We ran r2SCAN+rVV10 on the reaction O-H* + RuO4 → O-RuO3(OH)* on methylated amorphous SiO2 with 2.8 Si-CH3/nm² and 1.4 OH/nm² (model of SiOCH) (1.45 nm² cell) (remark: one patch of a glass that a learned potential made; the slab may have a lower form) and found that its final-state (FS) bond length of the new H–O bond is 0.97 angstrom and its final-state (FS) bond length of the new Ru–O bond is 2.01 angstrom.